First-principles data

Formula, System, Theory, Minimum O-Hf distance between adsorbate O and surface Hf [angstrom], "Shortest H-bond donated by the adsorbate (O–H···O, H···acceptor distance) [angstrom]", Largest change in oxygen-hydrogen bond length on adsorption [angstrom], Largest change in carbon-oxygen bond length on adsorption [angstrom], Largest Δr(C–C) upon adsorption [angstrom]
"tBuOH adsorbed on hydroxylated monoclinic HfO2(-111), with 2.3 terminal OH and 2.3 bridging OH per nm²", "coverage 0.76 per nm², intact", r2SCAN+rVV10, 2.32, 1.62, 0.040, 0.021, -0.013